{"compound": "Ga4N2PAs(010) surface", "space_group": "Cm, No. 8", "system": "8.8 Å film", "method": "r2SCAN meta-GGA", "electron affinity [eV]": 4.47}
{"compound": "ZnV4GeC2", "space_group": "P-6m2, No. 187", "method": "r2SCAN meta-GGA", "lattice constant a [Å]": 2.951, "lattice constant c [Å]": 12.53}
{"compound": "scheelite-type europium(II) molybdate(001) surface", "system": "5.8 Å film", "method": "HSE06 hybrid DFT", "largest spin moment on one atom [μB]": 6.777}
{"compound": "MgRuNiGa", "space_group": "F-43m", "system": "neutral Ni-on-Ru antisite, 32-atom cell, from the pure elements", "method": "DFT-LDA", "remark": "doubtful: it includes the strain energy of another functional's geometry", "defect formation energy [eV]": -0.62}
{"compound": "Ba3Ga4Si2", "space_group": "C2/m", "system": "(110) surface, 12.1 Å film", "method": "DFT (PBEsol)", "surface energy [J/m2]": 0.88}
{"compound": "Ni3CoNb2", "space_group": "P63/mmc, No. 194", "system": "Fe substitutional on Co (Fe_Co), 1 in 6", "method": "PET-OMat-S (machine-learned potential)", "substitution energy [eV]": 0.02}
{"compound": "Al2AgMn(110) surface", "space_group": "P4/mmm, No. 123", "system": "3.9 Å film", "method": "PBEsol+DMFT", "largest lasting moment of a d shell in the paramagnet [μB]": 3.474, "largest instantaneous moment of a d shell [μB]": 3.624}
{"compound": "Al5NiRu4", "space_group": "P4/mmm, No. 123", "method": "HSE06 hybrid DFT", "remark": "doubtful: it includes the strain energy of another functional's geometry", "energy of formation [eV/atom]": -0.83}
{"compound": "Al6Ag", "space_group": "R-3m, No. 166", "system": "Li substitutional on Ag (Li_Ag), 1 in 4", "method": "DFT-LDA", "density of states within about 0.4 eV of the Fermi level [states/eV per atom]": 0.346}
{"compound": "ZnCu2O4", "space_group": "R3m, No. 160", "system": "neutral O vacancy (V_O) (site 2 of 4), 28-atom cell", "method": "r2SCAN meta-GGA", "mean outward shift of the defect site's first shell of neighbours [Å]": 0.166, "largest shift of a host atom [Å]": 0.468}
{"compound": "Fe6MgGe4(0001) surface", "space_group": "R-3m, No. 166", "system": "13.0 Å film", "method": "r2SCAN meta-GGA", "surface energy [J/m2]": 1.46}
{"compound": "Pd2Y3(100) surface", "space_group": "P4/mbm, No. 127", "system": "11.5 Å film", "method": "r2SCAN+D3(BJ)", "surface energy [J/m2]": 1.46}
{"compound": "Co2Mn", "space_group": "Cmcm, No. 63", "method": "PET-OMat-S (machine-learned potential)", "bulk modulus [GPa]": 61}
{"compound": "In5CoLa", "space_group": "P4/mmm, No. 123", "system": "Mn substitutional on Co (Mn_Co), 1 in 4", "method": "r2SCAN+rVV10", "remark": "doubtful: it includes the strain energy of another functional's geometry", "substitution energy [eV]": -0.25}
{"compound": "SnGeSe4", "space_group": "P-42c", "system": "neutral Ge vacancy, 24-atom cell", "method": "HSE06 hybrid DFT", "mean outward shift of the defect site's first shell of neighbours [Å]": -0.508, "largest shift of a host atom [Å]": 0.827}
{"compound": "Ag2Cu3", "space_group": "I4/mmm", "method": "PET-OMAD-S (machine-learned potential)", "energy of formation [eV/atom]": 0.06}
{"compound": "Ti5Se4(110) surface", "space_group": "I4/m, No. 87", "system": "13.6 Å film", "method": "HSE03", "remark": "doubtful: it includes the strain energy of another functional's geometry", "surface energy [J/m2]": 0.54}
{"compound": "ZnNi8Ir2(100) surface", "space_group": "C2/m, No. 12", "system": "12.2 Å film", "method": "optB88-vdW", "remark": "doubtful: it includes the strain energy of another functional's geometry", "surface energy [J/m2]": 3.23}
{"compound": "AgBC4N4", "space_group": "P-43m, no. 215", "system": "Zn on the B site, on 1 of 4 sublattice sites", "method": "DD-RSH-CAM", "computed widest gap near the Fermi level [eV]": 5.318, "computed gap between filled and empty levels [eV]": 2.628, "net spin moment of the cell [μB]": 1, "largest spin moment on one atom [μB]": 0.736}
{"compound": "BaZnO2 (barium zincate)", "space_group": "Pna21, No. 33", "system": "(010) face, 3.7 Å film", "method": "r2SCAN meta-GGA", "surface energy [J/m2]": 0.51}
{"compound": "ordered Hf0.5Zr0.5SnSe4", "space_group": "P-3m1, No. 164", "system": "As substitutional on Se (As_Se) (site 2 of 4), 1 in 24", "method": "HSE06+D3(BJ)", "remark": "doubtful", "computed widest gap near the Fermi level [eV]": 0.641}
{"compound": "Au3Ag2MgCa", "space_group": "C2, No. 5", "method": "DFT (PBEsol)", "computed band gap [eV]": 0.00}
{"compound": "B2 iron monosilicide", "system": "Ga substitutional on Si (Ga_Si), 1 in 16", "method": "r2SCAN meta-GGA", "density of states within about 0.4 eV of the Fermi level [states/eV per atom]": 0.155}
{"compound": "RhZrHf2", "space_group": "P4/mmm, No. 123", "system": "neutral Zr self-interstitial (Zr_i), 32-atom cell", "method": "HSEsol", "density of states within about 0.4 eV of the Fermi level [states/eV per atom]": 0.728}
{"compound": "ordered In0.125Al0.875As0.875Sb0.125", "space_group": "Cm, No. 8", "system": "Sn substitutional on As (Sn_As) (site 1 of 7), 1 in 21", "method": "DFT-LDA", "computed widest gap near the Fermi level [eV]": 0.970, "computed gap between filled and empty levels [eV]": 0.000}
{"compound": "Lu4NO3", "space_group": "Pm-3m", "method": "HSE06 hybrid DFT", "density of states within about 0.4 eV of the Fermi level [states/eV per atom]": 0.269}
{"compound": "PtCs2P2", "space_group": "Cmcm, No. 63", "system": "neutral interstitial He (He_i), 30-atom cell", "method": "DFT (PBEsol)", "computed widest gap near the Fermi level [eV]": 0.635, "computed gap between filled and empty levels [eV]": 0.635}
{"compound": "ordered In0.125Ga0.25Al0.625N", "space_group": "Pmm2, No. 25", "method": "HSE06 hybrid DFT", "computed widest gap near the Fermi level [eV]": 3.244, "computed gap between filled and empty levels [eV]": 3.244}
{"compound": "CuNi8", "space_group": "I4/mmm, No. 139", "method": "SOGGA", "remark": "doubtful: it includes the strain energy of another functional's geometry", "energy of formation [eV/atom]": 0.03}
{"compound": "AlCo3Hf2", "space_group": "P63/mmc, No. 194", "method": "DFT (PBEsol)", "energy of formation [eV/atom]": -0.51}
{"compound": "Bi2Pd3S2", "space_group": "I213, No. 199", "system": "W substitutional on Bi (W_Bi), 1 in 8", "method": "r2SCAN meta-GGA", "substitution energy [eV]": 3.66}
{"compound": "CuWO4 (copper tungstate)", "space_group": "P21/c, No. 14", "system": "(001) face, 7.9 Å film", "method": "DFT (PBEsol)", "remark": "not the ground state", "work function [eV]": 6.44}